aqueous [Mg(C2H4NO2)(H2O)4]⁺, octahedral, singlet, ligand bound by 1 amine N and 1 carboxyl O; ligand, in any protonation state: glycinate | B3LYP-D4/C-PCM with no outer waters | O-H bond length of the most positive H: 0.971 Å | zero-point energy: 438.0 kJ/mol | coordination number of Mg: 6
bare Cu(111), HfCl4 adsorbed on a full inhibitor layer of ethanol (bound by EtOH → C2H5O* + ½ H2; 4.7 per nm²), less one molecule per cell,, 1.48 nm² cell | rev-vdW-DF2//r²SCAN+rVV10 (remark: not checked against measurements; includes a rearrangement of the surface; the inhibitors move aside, over an unknown barrier) | molecular adsorption energy (negative if bound): -2.11 eV
clean Si0.5Ge0.5(001)-2×1, strained to the lattice of Si (−2.0%), reaction SiH4(g) → SiH3* + H* (dissociative adsorption) at the two atoms of one dimer (bare Si and bare Si), 2.36 nm² cell | transition-state theory on HSE06-D3(BJ)//r²SCAN+rVV10 (remark: r2SCAN+rVV10 missed its lab check on barriers; one random arrangement of the alloy) | log10 of the rate of crossing the barrier in s⁻¹ (from the gas at 1 Torr, per free site, 400 °C): 3.4 | log10 of the rate of crossing the barrier in s⁻¹ (from the gas at 1 Torr, per free site, 600 °C): 3.4 | log10 of the rate of crossing the barrier in s⁻¹ (from the gas at 1 Torr, per free site, 800 °C): 3.4 | log10 of the rate of crossing the barrier in s⁻¹ (from the gas at 1 Torr, per free site, 1000 °C): 3.4 | log10 of the rate constant of crossing the barrier in s⁻¹ (from the adsorbed state, 400 °C): 8.7 | log10 of the rate constant of crossing the barrier in s⁻¹ (from the adsorbed state, 600 °C): 9.6
Si(100)-(2×1) surface with one OH and one H per dimer and all OH groups aligned on one side of the row, butanethiol adsorbed, 1.18 nm² cell | r²SCAN+rVV10 (remark: not checked against measurements) | molecular adsorption energy (negative if bound): -0.66 eV
Al₃Ir [P6₃/mmc], randomly placed Ir atoms on Al sites, 6.2 per 100 lattice sites, or 8% of the Al sites | r²SCAN on PBEsol geometries (remark: the perfect host distorts too; many defects may have changed form on relaxing) | density of states at the Fermi level: 0.23 states/(eV atom)
amorphous InGaZnO₄ (a-InGaZnO₄), Ga atom (neighbours O at 1.83, 1.83, 1.97 and 2.23 Å; H at 1.70 Å; nearest metal In at 2.94 Å; 1.7 Å from the defect) at an O vacancy holding one H (charge +1; as H on metal; the missing O was bonded to 2 In and 1 Ga; nearest metals Ga at 1.9 Å, In at 2.1 Å, In at 2.7 Å, In at 3.5 Å and In at 3.6 Å) | LAK on r²SCAN geometries (remark: such values missed their lab check; a learned potential made the glass) | quadrupole coupling C_Q of ⁷¹Ga: -20.8 MHz | field-gradient asymmetry η: 0.44
an adatom of Au on free-standing monolayer 1T-SnS2 | dielectric-dependent range-separated hybrid r²SCAN (remark: such values missed their lab check) | transition level above valence band (+1/0): 2.37 eV | transition level below conduction band (+1/0): 1.22 eV | transition level relative to the vacuum level (+1/0): -5.66 eV
clean (0001) facet of Ru, reaction Si(OH)(OtBu)3 → Si(OH)(OtBu)2* + OtBu* (Si(OH)(OtBu)3 = tris(tert-butoxy)(hydroxy)silane), 1.01 nm² cell | r²SCAN+rVV10 (remark: this method missed its lab check on barriers; crowded by its periodic images) | activation barrier (from the adsorbed state): 0.34 eV | transition-state energy (relative to the separated reactants): -1.43 eV
organosilicate glass (SiCOH) with CH3/Si = 1/3 (Si₃₀C₁₀O₅₅H₃₀ model), one CH4 molecule, at one cell's bottleneck, centred 1.69 Å from the nearest atom of the undisturbed glass, closest contact H to H 1.99 Å | r²SCAN+rVV10 (remark: not checked against measurements; the glass is a bond-switching model; a lower path may be missing) | barrier to permeation (highest point of the easiest path through the glass, relative to the free gas): 0.51 eV | barrier to diffusion (highest point of the easiest path through the glass, relative to the lowest site): 0.83 eV | zero-point correction to the barrier to permeation: 0.09 eV
gas-phase reaction TiCp2Cl2 + SiH4 → TiCp2HCl + SiH3Cl | ωB97M-V//PBE0-D3(BJ) (remark: not checked against measurements) | activation enthalpy at 298 K (one step, from separated reactants): 116.9 kJ/mol | Gibbs energy of activation at 298 K and 1 bar (one step, from separated reactants): 159 kJ/mol | Gibbs energy of activation at 500 K and 1 bar (one step, from separated reactants): 188 kJ/mol | Gibbs energy of activation at 700 K and 1 bar (one step, from separated reactants): 218 kJ/mol
a Si dangling bond (backed by three C) near the interface of nitrided SiO2 on the polar faces of 4H-SiC, 0.7 Å into the 4H-SiC from interface 1, the Si face, (0001), of 4H-SiC against nitrided SiO2 | HSE06 (remark: one site in one model; this method failed its lab check) | transition level above valence band of 4H-SiC (+1/0): 1.54 eV | transition level above valence band of 4H-SiC (0/-1): 2.83 eV
isolated system of one neutral iodine atom and one neutral cesium atom, lowest electronic state found, relative to the separate atoms | scalar-relativistic r²SCAN (remark: not checked against measurements) | interaction energy (0.8 Å apart): 815.3 eV | interaction energy (0.9 Å apart): 529.0 eV | interaction energy (1 Å apart): 349.7 eV | interaction energy (1.1 Å apart): 238.4 eV | interaction energy (1.2 Å apart): 167.0 eV | interaction energy (1.3 Å apart): 119.2 eV
alpha-quartz SiO₂, fluorine interstitial complexed with the hydrogen interstitial, charge -1, spin 1/2, about C1 symmetry | r²SCAN on HSE06 geometries (remark: this charge is never the stable one) | net spin on all the F atoms: 0.01 electrons | net spin on all the H atoms: 0.80 electrons | net spin on all the O atoms: 0.19 electrons | net spin on all the Si atoms: 0.00 electrons
polar orthorhombic (Pca21) Hf0.5Zr0.5O2 with Gd on 6.25% of the cation sites, Ce on 3.12% of the cation sites and compensating vacancies on 1.56% of the O sites, stress-free, one quasi-random Zr15Hf14Gd2CeO63 cell | HSE06 on r²SCAN+rVV10 geometries (remark: not checked against measurements; 4f levels left out) | calculated band gap (counting any defect levels): 3.6 eV
CuAl2 [I4/mcm], Ti on Al's site | RPBE + defect scattering theory (remark: not checked against measurements) | residual resistivity in the dilute limit (averaged over directions): 10.1 μΩ cm per at.%
zinc blende GaAs, substitutional platinum impurity at the gallium site | HSE06 (remark: spin-orbit coupling matters here, and is left out; less sure for a partly filled d or f shell) | transition level above valence band (+1/0): 0.29 eV | transition level below conduction band (+1/0): 1.06 eV | transition level above valence band (0/-1): 0.70 eV | transition level below conduction band (0/-1): 0.65 eV
NiAl [Pm3̄m] | RPBE on rescaled r²SCAN geometries (remark: not checked against measurements) | bulk ballistic conductance per area at 300 K (along [110]): 0.997 ×10¹⁵ S/m²
slab model of the orthorhombic Pca21 Hf₀.₅Zr₀.₅O₂ (001) surface (free-standing, 6 cation layers), polar axis c, Hf and Zr in alternate planes, with 1 HF taken up on each face per 26 Å² cell, faces named by its polarization as cut | r²SCAN+rVV10 (remark: not checked against measurements; the film left that phase as it relaxed, and what it became depends on the search; sensitive to the arrangement of H; the k-mesh can miss a band edge) | ionisation energy (polarization's positive face): 8.19 eV | ionisation energy (polarization's negative face): 8.19 eV | electron affinity (polarization's positive face): 3.85 eV | electron affinity (polarization's negative face): 3.85 eV | calculated band gap (counting any surface states): 4.3 eV
the second transition state in the aqueous cleavage of the Si-Sn bond of Si(OH)3-SnH3 (a cluster model of SiGeSn) by HF2⁻, 3 further explicit waters, etchant at 1 mol/L, associative path; at this point: Si-Sn breaks | B3LYP-D4/C-PCM | Si-Sn distance (bond to the leaving group): 3.069 Å | magnitude of the imaginary frequency: 87 cm-1
GaN (wurtzite), Zn content 16.7% and Ti content 16.7% of cation sites, (0001) film at +2% biaxial strain, one quasi-random Ga32Zn8Ti8N48 cell | LDA (remark: the same calculation in HSE06 missed its lab check) | calculated band gap (counting any defect levels): 1.4 eV
monoclinic HfO₂ [P2₁/c], substitutional strontium impurity at the hafnium site, net spin 2 μB at charge +2 and 1 μB at charge +1, in a metastable form at charge +1 | r²SCAN (remark: one charge would lose its carrier to a band; the host also self-traps holes; from an extrapolated curve; such barriers missed their lab check, and real ones can be far lower) | classical capture barrier from the configuration-coordinate curves (hole capture at charge +1): 0.28 eV | Marcus capture barrier (hole capture at charge +1): 0.28 eV
a-InGaZnO (In:Ga:Zn = 1:1:4), Zn atom (bonded to 3 O and 1 H; to 4 O without the defect; 1.56 Å from the defect) at an O vacancy holding one H (charge -1; as H on metal; the missing O was bonded to 1 In and 3 Zn; nearest metals Zn at 1.6 Å, Zn at 1.8 Å, In at 2.0 Å, Zn at 2.1 Å and Zn at 3.5 Å) | LAK on r²SCAN geometries (remark: such values missed their lab check; a learned potential made the glass; it may ionize in a larger cell; metals trap two of the electrons, and in HSE06 such forms are almost never as stable as charge +1) | quadrupole coupling C_Q of ⁶⁷Zn: 24.1 MHz
Al(CH₃)₃ adsorbate on Al-terminated RuAl(100) bearing 16.7 F atoms nm⁻², 1.07 nm² cell | optB88-vdW//rev-vdW-DF2 (remark: the same calculation in rev-vdW-DF2 missed its lab check on clean surfaces; the surface itself rearranges; an adsorbed state may be short-lived; it binds differently on the clean surface) | change in adsorption energy from the clean surface (positive if weaker): 0.87 eV
I/Ir(111) with 3.9 I atoms nm⁻² adsorbed on the originally clean surface, reaction HI(g) → I(surface) + 1/2 H2(g), 0.76 nm² cell | rev-vdW-DF2//r²SCAN+rVV10 (remark: r2SCAN+rVV10 missed its lab check) | mean reaction energy (from zero up to this coverage): -1.86 eV
amorphous WO₃ with 4.1 × 10¹⁴ OH/cm² (model of W native oxide), reaction Ru(tmm)(CO)3 → C7H5O3Ru* + H* (by C-H scission; Ru(tmm)(CO)3 = tricarbonyl(trimethylenemethane)ruthenium), 1.46 nm² cell | r²SCAN+rVV10 (remark: not checked against measurements; one patch of a glass that a learned potential made) | reaction energy (from the separated reactants to the adsorbed products): 0.73 eV
gaseous BCl2(NH3), name: amminedichloroboron | ωB97M-V//ωB97X-D3(BJ) | B 2s share of the extra electron's orbital in the fragmented anion: 42 % | B 2p share of the extra electron's orbital in the fragmented anion: 28 % | Cl 3p share of the extra electron's orbital in the fragmented anion: 20 % | share of the extra electron's orbital in the fragmented anion that lies outside the free atoms' occupied shells: 8 % | root-mean-square radius of the extra electron's orbital in the fragmented anion: 1.8 Å
SiHCl₂ + OH abstraction channel of the gas-phase O + SiH₂Cl₂ reaction | transition-state theory with Eckart tunneling on CCSD(T)//ωB97X-D3(BJ) (remark: this method's rates of abstraction were about tenfold off measurements) | log10 of the rate constant in cm³ molecule⁻¹ s⁻¹ (100 °C, high-pressure limit): -14.2 | log10 of the rate constant in cm³ molecule⁻¹ s⁻¹ (200 °C, high-pressure limit): -13.6 | log10 of the rate constant in cm³ molecule⁻¹ s⁻¹ (300 °C, high-pressure limit): -13.2 | log10 of the rate constant in cm³ molecule⁻¹ s⁻¹ (400 °C, high-pressure limit): -12.9
B4-type GaN with 33.3% of its cation sites occupied by Sc, columnar dopant ordering along the c axis, stress-free, Ga32Sc16N48 cell | PBEsol (remark: not checked against measurements) | electromechanical coupling kt²: 7.9 %
(001)-oriented polar orthorhombic ZrO₂ (space group Pca2_1) between short-circuited (111)-oriented silver electrodes, 8 cation planes thick, fcc Ag strained to fit the film, abrupt single-domain model, polarization counted from cubic fluorite, planes counted from the interface that the polarization points away from | r²SCAN+rVV10 (remark: not checked against measurements; the electrode is strained by up to 5.3%) | density of states at the Fermi level in cation plane 1: 0.0086 per eV per cation | density of states at the Fermi level in cation plane 2: 0.00057 per eV per cation | density of states at the Fermi level in cation plane 3: 3.7e-05 per eV per cation | density of states at the Fermi level in cation plane 4: 5.8e-06 per eV per cation | density of states at the Fermi level in cation plane 5: 4.4e-05 per eV per cation | density of states at the Fermi level in cation plane 6: 0.00058 per eV per cation
a-InGaZnO (In:Ga:Zn = 10:1:1), O atom (bonded to 4 In at 2.12 to 2.29 Å), defect-free, quenched sample 2 | r²SCAN with semicore states (remark: such values missed their lab check; a learned potential made the glass) | quadrupole coupling C_Q of ¹⁷O: -2.94 MHz
isolated system of one neutral helium atom and one neutral zinc atom, lowest electronic state found, relative to the separate atoms | scalar-relativistic ωB97M-V (remark: not checked against measurements) | interaction energy (0.05 Å apart): 11769.2 eV | interaction energy (0.07 Å apart): 7389.8 eV | interaction energy (0.1 Å apart): 4340.6 eV | interaction energy (0.125 Å apart): 3039.6 eV | interaction energy (0.15 Å apart): 2227.2 eV | interaction energy (0.2 Å apart): 1287.7 eV
pristine β-Si₃N₄(0001), surface Si atom (bonded to 3 N, and to C of the adsorbate; 0.3 Å below the adsorbate-free surface's top heavy atom; one of 2 alike) beside intact adsorbed aniline, coverage 0.67 per nm² | HSE06 ΔSCF on r²SCAN+rVV10 geometries (remark: its lab check passed, but had no case like this; the surface is metastable, as it has a lower form) | core-level Si 2p3/2 binding energy (from the vacuum level of the adsorbate-free surface, calibrated to one measured line): 106.94 eV | core-level Si 2p3/2 binding-energy shift (relative to the substrate's own line): 0.13 eV